DFT-PBE run on Al1 In1 N6 Sc4 (Cm) (remark: doubtful: it includes the strain energy of another functional's geometry) finished: energy of mixing from Sc2InN3 and Sc2AlN3 in the C2/m structure = 1.509 meV/atom